DFT results

Mg-Y-Zn compound Mg8YZn4 (space group I4/mmm), Li-on-Mg substitution (Li_Mg) (14-fold site), 1 of 32 replaced; DFT-HSE06 (remark: doubtful); ΔE_sub -0.08 eV
BaSrMg2Bi4 (space group I4mm), Sb substituting for Bi (site 2 of 3), 1 in 20; r2SCAN+rVV10; ΔE_sub -0.35 eV
rhombohedral Bi, Cd on a lattice site (Cd_Bi), 1 of 32 replaced; DFT-HSE06 (remark: doubtful); ΔE_sub 0.80 eV
In2TiF6 (indium titanium fluoride) (space group C2/m), S-on-F substitution (S_F) (site 1 of 2), 1 of 18 replaced; DFT-PBEsol; ΔE_sub 4.06 eV
HfTi5AlC3 (hafnium titanium aluminum carbide) (space group R3m), Zr-on-Hf substitution (Zr_Hf), 1 of 4 replaced; rev-vdW-DF2 (remark: doubtful: it includes the strain energy of another functional's geometry); ΔE_sub 0.03 eV
Y-Zn-In compound YZnIn2 (space group P4/mmm), Sc-on-Y substitution (Sc_Y), 1 of 8 replaced; DFT (LDA) (remark: doubtful: it includes the strain energy of another functional's geometry); ΔE_sub 0.28 eV
TiPtS2Se2 (space group Pm), Te substituting for Se (next to 1 Pt and 2 Ti), 1 in 8; DFT-HSE06 (remark: doubtful: it includes the strain energy of another functional's geometry); ΔE_sub 0.36 eV
Sn2Si9C (space group P3m1), Ga-on-Si substitution (Ga_Si) (site 6 of 9), 1 of 27 replaced; MS-B86bl (remark: doubtful: it includes the strain energy of another functional's geometry); ΔE_sub 0.20 eV
CuAlTe2 (copper aluminum telluride) (space group I-42d), Ni-on-Cu substitution (Ni_Cu), 1 of 8 replaced; DFT-PBEsol (remark: doubtful); ΔE_sub 0.61 eV
UTi2O6 (space group C2/m), Sc substituting for Ti, 1 in 8; DFT-PBEsol; ΔE_sub -1.34 eV
pyrochlore Gd2Ti2O7, Hf-on-Gd substitution (Hf_Gd), 1 of 8 replaced; DFT-HSE06 (remark: doubtful: it includes the strain energy of another functional's geometry); ΔE_sub 1.43 eV
GeSi8C (space group Imm2), P-on-Si substitution (P_Si) (site 5 of 8), 1 of 40 replaced; DFT-PBEsol; ΔE_sub -0.17 eV
chalcopyrite-type ZnGeP2, Pt-on-Ge substitution (Pt_Ge), 1 of 8 replaced; DFT-r2SCAN; ΔE_sub 0.90 eV
Ti4VGa3 (space group I4/mmm), Cd substituting for Ga (8-fold site), 1 in 12; PET-OMat-S (machine-learned potential); ΔE_sub 1.51 eV
YScN2 (space group Pmm2), Si substituting for N (site 6 of 8), 1 in 16; DFT-r2SCAN; ΔE_sub 7.14 eV
Mn-Ni-Zn compound MnNi3Zn2 (space group P4/mmm), In-on-Zn substitution (In_Zn), 1 of 8 replaced; DFT-r2SCAN; ΔE_sub 0.46 eV
Zr-Mo-Al compound ZrMoAl6 (space group P4/mmm), Nb-on-Zr substitution (Nb_Zr), 1 of 4 replaced; DFT-r2SCAN; ΔE_sub 0.10 eV
ordered BaIn2.5Ga1.5 (space group C222), Cd-on-In substitution (Cd_In) (site 2 of 4), 1 of 15 replaced; PET-MAD-S 1.6 (machine-learned potential); ΔE_sub 0.06 eV
TiSn3SSe7 (space group P3m1), Sc substituting for Ti, 1 in 4; DFT-HSE06 (remark: doubtful: it includes the strain energy of another functional's geometry); ΔE_sub -0.64 eV
ordered CoAs0.25Sb0.75 (space group Pmm2), Sn-on-As substitution (Sn_As), 1 of 4 replaced; DFT-PBEsol; ΔE_sub 0.09 eV
Ru-Pt-Ga compound Ru2PtGa4 (space group I4/mmm), Ir-on-Pt substitution (Ir_Pt), 1 of 4 replaced; DFT-r2SCAN; ΔE_sub -0.02 eV
Mg2SiO4 (space group Cmc21), Cd substituting for Mg (4-fold site), 1 in 20; DFT (LDA) (remark: doubtful: it includes the strain energy of another functional's geometry); ΔE_sub 4.31 eV
Y3NiAl3Ge2 (yttrium nickel aluminum germanide) (space group P31m), Si-on-Ge substitution (Si_Ge), 1 of 6 replaced; DFT-r2SCAN; ΔE_sub 0.20 eV
Ni-Zn compound Ni3Zn4 (space group P63/m), Al-on-Zn substitution (Al_Zn) (next to 9 Ni and 3 Zn), 1 of 16 replaced; DFT-r2SCAN; ΔE_sub -0.94 eV
Ge3N4 (space group I41/amd), Nb-on-Ge substitution (Nb_Ge) (4-fold site), 1 of 12 replaced; TM (remark: doubtful: it includes the strain energy of another functional's geometry); ΔE_sub -0.18 eV
Ru-Rh-Al compound Ru3RhAl4 (space group P4/mmm), Cd-on-Al substitution (Cd_Al) (next to 4 Rh and 4 Ru), 1 of 16 replaced; DFT-PBEsol; ΔE_sub 2.80 eV
ordered Hf2Ge0.5Si0.5 (space group P4/mcc), Zr-on-Hf substitution (Zr_Hf), 1 of 16 replaced; DFT-HSE06; ΔE_sub -0.12 eV
In5AlP3Sb3 (space group Cm), Te-on-Sb substitution (Te_Sb) (next to 4 In), 1 of 9 replaced; DFT-HSE06 (remark: doubtful: it includes the strain energy of another functional's geometry); ΔE_sub 0.29 eV
Nb-Rh-Pt compound NbRh2Pt (space group P4/mmm), vanadium-on-Nb substitution, 1 of 8 replaced; PET-OMAD-S (machine-learned potential); ΔE_sub 0.77 eV
Ta-Mo compound Ta7Mo (space group P4/mmm), Re-on-Mo substitution (Re_Mo), 1 of 4 replaced; DFT-HSE06; ΔE_sub -0.85 eV
HfSn3O8 (hafnium tin oxide) (space group P2), N-on-O substitution (N_O) (site 4 of 4), 1 of 16 replaced; DFT-PBEsol; ΔE_sub 4.58 eV
1T-TaS2, Cr-on-Ta substitution (Cr_Ta), 1 of 9 replaced; rVV10; ΔE_sub 0.96 eV